Calculations on ZnIr₂Os₂Ti₂Si in #166 (element: Zn) with r2SCAN, harmonic yield an RMS displacement of Zn along one axis at 298 K (r2SCAN) of 0.064 angstrom. With r2SCAN, harmonic, we obtain for titanium iridium zinc oxide (Ti₃Ir₂ZnO) in #227 (element: Zn) an RMS displacement of Zn along one axis at 298 K (r2SCAN) of 0.07 angstrom. With r2SCAN, harmonic, we obtain for CaCuZn4 in P-6m2 (element: Zn) an RMS displacement of Zn along one axis at 298 K (r2SCAN) of 0.101 angstrom. Calculations on zinc titanium nitride in #33 (element: Zn) with r2SCAN, harmonic yield an RMS displacement of Zn along one axis at 298 K (r2SCAN) of 0.082 angstrom.